DFT results

Calculations on V5Mg [Cmmm] (on the lattice of V5Al) with r²SCAN yield a lowest optical phonon at the zone centre (negative if imaginary) of 137.3 cm⁻¹.
With MACE-MPA-0+D3(BJ) (machine-learned potential), we obtain for InGa5Sb6 (indium gallium antimonide) [P3m1] an energy of formation of -0.10 eV per atom.